{"formula": "orthorhombic In₂Sr₃P₄", "sg": "Pnnm, orthorhombic", "case": "point defect Tl_{In}, x_Tl = 25%", "xc": "HSE06", "unit cell dimension a [angstrom]": 6.912, "lattice parameter b [angstrom]": 16.34, "unit-cell parameter c [angstrom]": 4.314, "average bond length at the dopant site (4 nearest neighbors) [angstrom]": 2.658, "relative change in volume per atom [%]": 0.296}
{"formula": "trigonal AlGa₇N₅As₃", "sg": "P3m1, trigonal", "case": "point defect Pb_{Ga} (next to 1 N), on 1 of 14 sublattice sites", "xc": "r²SCAN", "unit cell dimension a [angstrom]": 7.088, "unit-cell parameter c [angstrom]": 5.733, "average nearest-neighbor distance at the doped site [angstrom]": 2.215, "relative change in volume per atom [%]": 3.423}
{"formula": "CeCo4B4-type Rh₄YB₄", "xc": "r²SCAN", "unit cell dimension a [angstrom]": 5.309, "unit-cell parameter c [angstrom]": 7.416, "experiment": "a = 5.31, c = 7.402 Å (single crystal, 293 K, single-crystal X-ray diffraction)"}
{"formula": "SiS2", "sg": "P21/c", "case": "Mo substituting for Si, 1 in 12", "xc": "r2SCAN+D3(BJ)", "unit cell dimension a [angstrom]": 6.230, "lattice parameter b [angstrom]": 7.783, "unit-cell parameter c [angstrom]": 5.906, "average bond length at the dopant site (4 nearest neighbors) [angstrom]": 2.297, "relative change in volume per atom [%]": 1.175}
{"formula": "TiAl3-type InPd₃", "sg": "I4/mmm, tetragonal", "case": "point defect Pb_{Pd} (site 2 of 2), on 1 of 24 sublattice sites", "xc": "r²SCAN", "unit cell dimension a [angstrom]": 4.085, "unit-cell parameter c [angstrom]": 7.828, "average bond length at the dopant site (12 nearest neighbors) [angstrom]": 2.907, "relative change in volume per atom [%]": 2.185}
{"formula": "Cd3ZnS2Te2", "sg": "Pm", "xc": "r²SCAN", "unit cell dimension a [angstrom]": 6.100, "lattice parameter b [angstrom]": 4.320, "unit-cell parameter c [angstrom]": 8.605}
{"formula": "triclinic MoLi₄O₅", "sg": "P1̄, triclinic", "case": "point defect H_{O} (site 2 of 5), on 1 of 20 sublattice sites", "xc": "r²SCAN", "unit cell dimension a [angstrom]": 5.033, "lattice parameter b [angstrom]": 5.122, "unit-cell parameter c [angstrom]": 7.686, "average bond length at the dopant site (6 nearest neighbors) [angstrom]": 2.157, "relative change in volume per atom [%]": 0.472}
{"formula": "monoclinic Y₂Mg₉Sr", "sg": "C2/m, monoclinic", "case": "point defect Pb_{Mg} (site 2 of 3), on 1 of 27 sublattice sites", "xc": "PBEsol", "unit cell dimension a [angstrom]": 10.52, "lattice parameter b [angstrom]": 6.076, "unit-cell parameter c [angstrom]": 10.46, "average bond length at the dopant site (6 nearest neighbors) [angstrom]": 3.102, "relative change in volume per atom [%]": 0.002}
{"formula": "cubic ordered W₀.₂₅Mo₀.₇₅", "sg": "Fm3̄m, cubic", "case": "point defect Fe_{Mo} (next to 8 Mo), on 1 of 24 sublattice sites", "xc": "r²SCAN", "unit cell dimension a [angstrom]": 6.297, "average bond length at the dopant site (8 nearest neighbors) [angstrom]": 2.732}
{"formula": "InN", "sg": "F-43m", "xc": "PBEsol", "unit cell dimension a [angstrom]": 4.987, "experiment": "a = 4.98 Å (cubic, 300 K)"}
{"formula": "tetragonal Bi₅Ba₈Se", "sg": "I4̄, tetragonal", "xc": "r²SCAN", "unit cell dimension a [angstrom]": 10.55, "unit-cell parameter c [angstrom]": 10.62}
{"formula": "lonsdaleite germanium", "case": "point defect Co_{Ge}, on 1 of 48 sublattice sites", "xc": "r²SCAN", "unit cell dimension a [angstrom]": 3.977, "unit-cell parameter c [angstrom]": 6.601, "average bond length at the dopant site (4 nearest neighbors) [angstrom]": 2.275, "relative change in volume per atom [%]": -0.791}
{"formula": "Cd2HgZn3Se6", "sg": "Cm", "xc": "r²SCAN", "unit cell dimension a [angstrom]": 15.46, "lattice parameter b [angstrom]": 4.150, "unit-cell parameter c [angstrom]": 10.00}
{"formula": "MoZnInF6", "sg": "P312", "xc": "HSE06", "unit cell dimension a [angstrom]": 5.529, "unit-cell parameter c [angstrom]": 6.009, "theoretical density [g/cm^3]": 4.073, "average nearest-neighbor distance ⟨d_NN⟩ [angstrom]": 2.141, "minimum interatomic distance [angstrom]": 2.057}
{"formula": "monoclinic Sn₃TaS₈", "sg": "P2/m, monoclinic", "case": "point defect Cl_{S} (site 1 of 4), on 1 of 16 sublattice sites", "xc": "r2SCAN+D3(BJ)", "unit cell dimension a [angstrom]": 6.468, "lattice parameter b [angstrom]": 3.608, "unit-cell parameter c [angstrom]": 11.66, "average bond length at the dopant site (3 nearest neighbors) [angstrom]": 2.741, "relative change in volume per atom [%]": 0.675}
{"formula": "MnGaAl2", "sg": "I4/mmm", "xc": "r²SCAN", "unit cell dimension a [angstrom]": 3.791, "unit-cell parameter c [angstrom]": 7.970, "theoretical density [g/cm^3]": 5.178, "average nearest-neighbor distance ⟨d_NN⟩ [angstrom]": 2.681, "minimum interatomic distance [angstrom]": 2.681}
{"formula": "Cr23C6-type Co₂₃B₆", "case": "point defect As_{Co} (next to 3 B), on 1 of 23 sublattice sites", "xc": "r²SCAN", "unit cell dimension a [angstrom]": 10.43, "average bond length at the dopant site (3 nearest neighbors) [angstrom]": 2.254, "relative change in volume per atom [%]": 1.892}
{"formula": "orthorhombic Ga₂Co₃Ge₂", "sg": "Immm, orthorhombic", "xc": "r²SCAN", "unit cell dimension a [angstrom]": 3.888, "lattice parameter b [angstrom]": 4.030, "unit-cell parameter c [angstrom]": 11.50, "theoretical density [g/cm^3]": 8.504, "average nearest-neighbor distance ⟨d_NN⟩ [angstrom]": 2.380, "minimum interatomic distance [angstrom]": 2.357}
{"formula": "tetragonal AuRh₂Zr₂", "sg": "P4/mbm, tetragonal", "xc": "r²SCAN", "unit cell dimension a [angstrom]": 7.429, "unit-cell parameter c [angstrom]": 3.247, "theoretical density [g/cm^3]": 10.85, "average nearest-neighbor distance ⟨d_NN⟩ [angstrom]": 2.687, "minimum interatomic distance [angstrom]": 2.636}
{"formula": "tetragonal InHf₂Mg", "sg": "P4/mmm, tetragonal", "xc": "r²SCAN", "unit cell dimension a [angstrom]": 4.355, "unit-cell parameter c [angstrom]": 4.477, "theoretical density [g/cm^3]": 9.702, "average nearest-neighbor distance ⟨d_NN⟩ [angstrom]": 3.079, "mean interatomic distance between hafnium and its 12 nearest neighbouring atoms [angstrom]": 3.108}
{"formula": "cubic AlCoNbLi", "sg": "F4̄3m, cubic", "case": "point defect Hf_{Nb}, on 1 of 16 sublattice sites", "xc": "r²SCAN", "unit cell dimension a [angstrom]": 5.926, "average bond length at the dopant site (8 nearest neighbors) [angstrom]": 2.609, "relative change in volume per atom [%]": 0.371}
{"formula": "Cu3VS4", "sg": "I-42m", "case": "Ti substituting for V, 1 in 4", "xc": "r²SCAN", "unit cell dimension a [angstrom]": 5.244, "unit-cell parameter c [angstrom]": 10.39, "average bond length at the dopant site (4 nearest neighbors) [angstrom]": 2.283, "relative change in volume per atom [%]": 0.828}
{"formula": "trigonal CuMgAs", "sg": "P3m1, trigonal", "xc": "r²SCAN", "unit cell dimension a [angstrom]": 4.122, "unit-cell parameter c [angstrom]": 7.206, "theoretical density [g/cm^3]": 5.099, "average nearest-neighbor distance ⟨d_NN⟩ [angstrom]": 2.526, "minimum interatomic distance [angstrom]": 2.445}
{"formula": "hcp magnesium", "xc": "r²SCAN", "unit cell dimension a [angstrom]": 3.171, "unit-cell parameter c [angstrom]": 5.148, "experiment": "a = 3.21, c = 5.21 Å (hcp, 298 K)"}
{"formula": "orthorhombic Ca₃SiO", "sg": "Imma, orthorhombic", "case": "point defect Bi_{Si}, on 1 of 8 sublattice sites", "xc": "r²SCAN", "unit cell dimension a [angstrom]": 6.661, "lattice parameter b [angstrom]": 9.414, "unit-cell parameter c [angstrom]": 6.672, "average bond length at the dopant site (12 nearest neighbors) [angstrom]": 3.416, "relative change in volume per atom [%]": 0.849}
{"formula": "A15 V3Pd", "sg": "Pm-3n", "case": "Si substituting for Pd, 25% Si", "xc": "r²SCAN", "unit cell dimension a [angstrom]": 4.752, "average bond length at the dopant site (12 nearest neighbors) [angstrom]": 2.565, "relative change in volume per atom [%]": -1.826}
{"formula": "monoclinic RaS₂", "sg": "C2/c, monoclinic", "case": "point defect Se_{S}, on 1 of 16 sublattice sites", "xc": "HSE06", "unit cell dimension a [angstrom]": 9.532, "lattice parameter b [angstrom]": 4.922, "unit-cell parameter c [angstrom]": 9.359, "average nearest-neighbor distance at the doped site [angstrom]": 2.250, "relative change in volume per atom [%]": 0.944}
{"formula": "half-Heusler NiTiSb", "case": "point defect Sn_{Sb}, on 1 of 8 sublattice sites", "xc": "r²SCAN", "unit cell dimension a [angstrom]": 5.909, "average bond length at the dopant site (4 nearest neighbors) [angstrom]": 2.584, "relative change in volume per atom [%]": -0.084}
{"formula": "Ti5Pt3", "sg": "P-4m2", "case": "Cu substituting for Pt (12-fold site), 1 in 12", "xc": "r²SCAN", "unit cell dimension a [angstrom]": 4.952, "unit-cell parameter c [angstrom]": 5.060, "average bond length at the dopant site (12 nearest neighbors) [angstrom]": 2.779, "relative change in volume per atom [%]": -0.447}
{"formula": "hexagonal Al₃Ir", "sg": "P6₃/mmc, hexagonal", "xc": "r²SCAN", "unit cell dimension a [angstrom]": 4.270, "unit-cell parameter c [angstrom]": 7.746, "experiment": "c = 7.756 Å (Na3As type)"}
{"formula": "Mo3P", "sg": "I-42m", "case": "Se substituting for P, 12.5% Se", "xc": "r²SCAN", "unit cell dimension a [angstrom]": 9.822, "unit-cell parameter c [angstrom]": 4.834, "average bond length at the dopant site (8 nearest neighbors) [angstrom]": 2.540, "relative change in volume per atom [%]": 0.820}
{"formula": "LaGaOS2", "sg": "Pbcm", "case": "Cl substituting for O, 1 in 8", "xc": "r²SCAN", "unit cell dimension a [angstrom]": 5.820, "lattice parameter b [angstrom]": 11.51, "unit-cell parameter c [angstrom]": 5.675, "average bond length at the dopant site (2 nearest neighbors) [angstrom]": 2.569, "relative change in volume per atom [%]": 2.340}